Within r2SCAN+rVV10, a polar o-phase (Pca21) ZrO2 (010) film with 6 layers of metal ions and vacuum on both sides (2 Gd_Zr (top cation layer) + 1 V_O per 2×1 cell, cell area 54 Å², clean slab, polar axis ∥ [001]) (remark: this method missed its lab check; the doped film is only metastable with the dopants in the middle; includes a rearrangement of a face with the dopants in the middle) is found to have an E_seg vs. mid-film position (negative = favourable) of 0.105 eV per Gd.